Simulation summary

Sc2Rh2In in Immm was studied in DFT (r2SCAN), where its per-atom electron population of the occupied Sc(3d) states equals 1.7, its EF-referenced center of mass of the occupied Sc 3d partial DOS equals -2.19 eV, its per-atom electron population of the occupied Rh(4d) states equals 8.4, its EF-referenced center of mass of the occupied Rh 4d partial DOS equals -2.55 eV, its per-atom electron population of the occupied In(5s) states equals 1.2 and its EF-referenced center of mass of the occupied In 5s partial DOS equals -6.36 eV.
TbPt4In in F-43m was studied in DFT (r2SCAN), where its per-atom electron population of the occupied Tb(5d) states equals 2.2, its EF-referenced center of mass of the occupied Tb 5d partial DOS equals -3.52 eV, its per-atom electron population of the occupied Pt(5d) states equals 8.9, its EF-referenced center of mass of the occupied Pt 5d partial DOS equals -3.54 eV, its per-atom electron population of the occupied In(5s) states equals 1.3 and its EF-referenced center of mass of the occupied In 5s partial DOS equals -5.62 eV.
Within DFT (r2SCAN), La2MnZrS6 in P2_1/c is found to have a per-atom electron population of the occupied La(5d) states of 1.7, a per-atom electron population of the occupied La(4f) states of 0.2, a normalized first moment of the occupied La 4f projected density of states about the VBM of -1.92 eV, a per-atom electron population of the occupied Mn(3d) states of 5.3, a normalized first moment of the occupied Mn 3d projected density of states about the VBM of -2.72 eV and a per-atom electron population of the occupied Zr(4d) states of 2.6.
Zr2GaC in R3m was studied in DFT (r2SCAN), where its per-atom electron population of the occupied C(2p) states equals 3.2 and its EF-referenced center of mass of the occupied C 2p partial DOS equals -3.10 eV.
rhombohedral Dy2Zn17 was studied in DFT (r2SCAN), where its per-atom electron population of the occupied Dy(5d) states equals 3.2, its EF-referenced center of mass of the occupied Dy 5d partial DOS equals -2.18 eV, its per-atom electron population of the occupied Zn(3d) states equals 10 and its EF-referenced center of mass of the occupied Zn 3d partial DOS equals -7.80 eV.
BaPd2Ge3 in Cmcm was studied in DFT (r2SCAN), where its per-atom electron population of the occupied Ge(4p) states equals 2.9 and its EF-referenced center of mass of the occupied Ge 4p partial DOS equals -2.83 eV.
Within DFT (r2SCAN), Ag5InF8 in I-4 is found to have a per-atom electron population of the occupied F(2p) states of 5.6 and a normalized first moment of the occupied F 2p projected density of states about the VBM of -3.92 eV.
Within DFT (r2SCAN), Au4GaSn2Sb in P2/m is found to have a per-atom electron population of the occupied Au(5d) states of 9.6, an EF-referenced center of mass of the occupied Au 5d partial DOS of -4.89 eV, a per-atom electron population of the occupied Ga(4s) states of 1.6, an EF-referenced center of mass of the occupied Ga 4s partial DOS of -5.86 eV, a per-atom electron population of the occupied Ga(4p) states of 2.0 and an EF-referenced center of mass of the occupied Ga 4p partial DOS of -3.77 eV.
Nb2VIr in Ama2 was studied in DFT (r2SCAN), where its per-atom electron population of the occupied Nb(4d) states equals 4.3, its EF-referenced center of mass of the occupied Nb 4d partial DOS equals -2.55 eV, its per-atom electron population of the occupied V(3d) states equals 3.8, its EF-referenced center of mass of the occupied V 3d partial DOS equals -1.78 eV, its per-atom electron population of the occupied Ir(5d) states equals 7.8 and its EF-referenced center of mass of the occupied Ir 5d partial DOS equals -3.71 eV.
Within DFT (r2SCAN), La3Co2Zn3 in Cmcm is found to have a per-atom electron population of the occupied La(5d) states of 2.6, an EF-referenced center of mass of the occupied La 5d partial DOS of -1.77 eV, a per-atom electron population of the occupied La(4f) states of 0.2, an EF-referenced center of mass of the occupied La 4f partial DOS of -1.17 eV, a per-atom electron population of the occupied Co(3d) states of 7.9 and an EF-referenced center of mass of the occupied Co 3d partial DOS of -1.84 eV.
Within r2SCAN+rVV10, RbCuHg2I6 in P1 is found to have a per-atom electron population of the occupied I(5p) states of 5.5 and a normalized first moment of the occupied I 5p projected density of states about the VBM of -2.33 eV.
TaRu6In5 in Cmmm was studied in DFT (r2SCAN), where its per-atom electron population of the occupied Ta(5d) states equals 3.6, its EF-referenced center of mass of the occupied Ta 5d partial DOS equals -2.84 eV, its per-atom electron population of the occupied Ru(4d) states equals 7.5, its EF-referenced center of mass of the occupied Ru 4d partial DOS equals -1.80 eV, its per-atom electron population of the occupied In(5s) states equals 0.9 and its EF-referenced center of mass of the occupied In 5s partial DOS equals -6.50 eV.
Within r2SCAN+U, Li5CrBr2Cl6 in Cmmm is found to have a per-atom electron population of the occupied Cr(3d) states of 4.5, a normalized first moment of the occupied Cr 3d projected density of states about the VBM of -2.10 eV, a per-atom electron population of the occupied Br(4p) states of 5.5, a normalized first moment of the occupied Br 4p projected density of states about the VBM of -1.58 eV, a per-atom electron population of the occupied Cl(3p) states of 5.6 and a normalized first moment of the occupied Cl 3p projected density of states about the VBM of -1.91 eV.
CsPbMoF6 in Imma was studied in r2SCAN+U, where its per-atom electron population of the occupied Cs(5p) states equals 6.0, its normalized first moment of the occupied Cs 5p projected density of states about the VBM equals -6.99 eV, its per-atom electron population of the occupied Pb(6s) states equals 1.9, its normalized first moment of the occupied Pb 6s projected density of states about the VBM equals -5.90 eV, its per-atom electron population of the occupied Pb(6p) states equals 0.7 and its normalized first moment of the occupied Pb 6p projected density of states about the VBM equals -4.62 eV.
Zr2Rh4Pt2B in I4/mmm was studied in DFT (r2SCAN), where its per-atom electron population of the occupied B(2p) states equals 2.5 and its EF-referenced center of mass of the occupied B 2p partial DOS equals -5.36 eV.
C28H26FeN4O18 in P-1 was studied in r2SCAN+rVV10, where its per-atom electron population of the occupied N(2p) states equals 3.0, its EF-referenced center of mass of the occupied N 2p partial DOS equals -7.78 eV, its per-atom electron population of the occupied H(1s) states equals 0.5, its EF-referenced center of mass of the occupied H 1s partial DOS equals -8.23 eV, its per-atom electron population of the occupied Fe(3d) states equals 6.1 and its EF-referenced center of mass of the occupied Fe 3d partial DOS equals -4.64 eV.
Within DFT (r2SCAN), CaLaSn4 in Cmcm is found to have a per-atom electron population of the occupied Sn(5p) states of 2.7 and an EF-referenced center of mass of the occupied Sn 5p partial DOS of -2.54 eV.
Within r2SCAN+rVV10, KGeAsTe3 in P2_1/m is found to have a per-atom electron population of the occupied K(3p) states of 6.0, a normalized first moment of the occupied K 3p projected density of states about the VBM of -14.65 eV, a per-atom electron population of the occupied Ge(4s) states of 1.7, a normalized first moment of the occupied Ge 4s projected density of states about the VBM of -7.64 eV, a per-atom electron population of the occupied Ge(4p) states of 2.4 and a normalized first moment of the occupied Ge 4p projected density of states about the VBM of -3.68 eV.
plutonium(IV) selenite (Pu(SeO3)2) in P2_1/c was studied in r2SCAN+U, where its per-atom electron population of the occupied O(2p) states equals 4.8 and its normalized first moment of the occupied O 2p projected density of states about the VBM equals -2.71 eV.
LiBaScBr6 in P-31c was studied in r2SCAN+rVV10, where its per-atom electron population of the occupied Ba(5p) states equals 6.0, its normalized first moment of the occupied Ba 5p projected density of states about the VBM equals -11.22 eV, its per-atom electron population of the occupied Sc(3d) states equals 1.5, its per-atom electron population of the occupied Br(4p) states equals 5.6 and its normalized first moment of the occupied Br 4p projected density of states about the VBM equals -1.18 eV.
IrTe6I3 in R-3c was studied in r2SCAN+rVV10, where its per-atom electron population of the occupied I(5p) states equals 5.3 and its normalized first moment of the occupied I 5p projected density of states about the VBM equals -1.88 eV.
Within DFT (r2SCAN), SrMg3TiN4 in Cm is found to have a per-atom electron population of the occupied Ti(3d) states of 2.3, a normalized first moment of the occupied Ti 3d projected density of states about the VBM of -2.50 eV, a per-atom electron population of the occupied N(2p) states of 4.7 and a normalized first moment of the occupied N 2p projected density of states about the VBM of -1.82 eV.
Within r2SCAN+rVV10, C14H18N2S6 in P-1 is found to have a per-atom electron population of the occupied S(3p) states of 4.0 and a normalized first moment of the occupied S 3p projected density of states about the VBM of -2.52 eV.
C5H5ClCuN2O3 in C2/c was studied in r2SCAN+rVV10, where its per-atom electron population of the occupied N(2p) states equals 3.2, its normalized first moment of the occupied N 2p projected density of states about the VBM equals -5.37 eV, its per-atom electron population of the occupied H(1s) states equals 0.5, its normalized first moment of the occupied H 1s projected density of states about the VBM equals -6.71 eV, its per-atom electron population of the occupied Cl(3p) states equals 5.6 and its normalized first moment of the occupied Cl 3p projected density of states about the VBM equals -1.47 eV.
MgIn in I4_1/amd was studied in DFT (r2SCAN), where its per-atom electron population of the occupied In(5s) states equals 1.5, its EF-referenced center of mass of the occupied In 5s partial DOS equals -5.28 eV, its per-atom electron population of the occupied In(5p) states equals 2.7 and its EF-referenced center of mass of the occupied In 5p partial DOS equals -3.02 eV.
Within DFT (r2SCAN), V4AuGaC2 in P-6m2 is found to have a per-atom electron population of the occupied V(3d) states of 3.9, an EF-referenced center of mass of the occupied V 3d partial DOS of -2.64 eV, a per-atom electron population of the occupied Au(5d) states of 9.6, an EF-referenced center of mass of the occupied Au 5d partial DOS of -5.07 eV, a per-atom electron population of the occupied Ga(4s) states of 1.2 and an EF-referenced center of mass of the occupied Ga 4s partial DOS of -6.60 eV.
Within DFT (r2SCAN), ordered SnTa0.5Nb0.5S2 in P-6m2 is found to have a per-atom electron population of the occupied S(3p) states of 4.5 and an EF-referenced center of mass of the occupied S 3p partial DOS of -4.08 eV.
Within DFT (r2SCAN), Li4Ag3CaF12 in Im-3 is found to have a per-atom electron population of the occupied Ag(4d) states of 9.3, a normalized first moment of the occupied Ag 4d projected density of states about the VBM of -2.39 eV, a per-atom electron population of the occupied F(2p) states of 5.7 and a normalized first moment of the occupied F 2p projected density of states about the VBM of -2.99 eV.
Within DFT (r2SCAN), LiLaAmSbO6 in P-1 is found to have a per-atom electron population of the occupied Am(5f) states of 6.2, a normalized first moment of the occupied Am 5f projected density of states about the VBM of -0.63 eV, a per-atom electron population of the occupied Sb(5s) states of 0.7, a normalized first moment of the occupied Sb 5s projected density of states about the VBM of -8.93 eV, a per-atom electron population of the occupied Sb(5p) states of 1.0 and a normalized first moment of the occupied Sb 5p projected density of states about the VBM of -5.80 eV.
LaNi5Si3 in Cmcm was studied in DFT (r2SCAN), where its per-atom electron population of the occupied La(5d) states equals 2.3, its EF-referenced center of mass of the occupied La 5d partial DOS equals -2.89 eV, its per-atom electron population of the occupied La(4f) states equals 0.2, its EF-referenced center of mass of the occupied La 4f partial DOS equals -1.99 eV, its per-atom electron population of the occupied Ni(3d) states equals 8.9 and its EF-referenced center of mass of the occupied Ni 3d partial DOS equals -2.36 eV.
Within DFT (r2SCAN), Ta2RhAu in P4/mmm is found to have a per-atom electron population of the occupied Ta(5d) states of 4.0, an EF-referenced center of mass of the occupied Ta 5d partial DOS of -2.46 eV, a per-atom electron population of the occupied Rh(4d) states of 8.1, an EF-referenced center of mass of the occupied Rh 4d partial DOS of -3.26 eV, a per-atom electron population of the occupied Au(5d) states of 9.5 and an EF-referenced center of mass of the occupied Au 5d partial DOS of -5.52 eV.
C12H10Hg in P2_1/c was studied in r2SCAN+rVV10, where its per-atom electron population of the occupied Hg(5d) states equals 9.8, its normalized first moment of the occupied Hg 5d projected density of states about the VBM equals -5.27 eV, its per-atom electron population of the occupied C(2p) states equals 3.2, its normalized first moment of the occupied C 2p projected density of states about the VBM equals -4.38 eV, its per-atom electron population of the occupied H(1s) states equals 0.7 and its normalized first moment of the occupied H 1s projected density of states about the VBM equals -5.36 eV.